DFT results

Within DFT-r2SCAN, tetragonal SrCu2O2 [I41/amd] is found to have a density of 5.62 g cm⁻³, an energy relative to competing phases of 29 meV atom⁻¹ and a cohesion energy of 4.58 eV per atom. Measurements on it find a density of 5.54 g/cm³ (single crystal, X-ray density, X-ray diffraction). rhombohedral La3Mg2Sb3O14 [R-3m] was studied in DFT-r2SCAN, where its total magnetic moment per atom equals 0.00 μ_B/atom. Within DFT-PBE, the (001) facet of tetragonal Ba4BiAs [P4/nmm] is found to have an E_vac − EF of 1.88 eV. Ge:Ga ([Ga] = 10^20.11 cm⁻³) grown at 800 °C was studied in r2SCAN, where its log10 of the hole concentration in cm⁻³ equals 20.11.